Calculations on the reaction O-BEt2* + NH3 → O-BEt(NH2)* + C2H6 (co-reactant's ligand exchange; following O-H* + BEt3 → O-BEt2* + C2H6; the grafted B is bonded to one O of the surface) on α-cristobalite SiO₂(101) with a single-silanol density of 4.9 nm⁻² (in-plane supercell area of 1.63 nm²) with rev-vdW-DF2//r2SCAN+rVV10 (remark: r2SCAN+rVV10 missed its lab check on barriers) yield an E_act (adsorbed reactants → TS) of 1.41 eV, a ΔE_TS (vs. separated reactants) of 0.54 eV and a reverse barrier from the adsorbed products of 1.68 eV.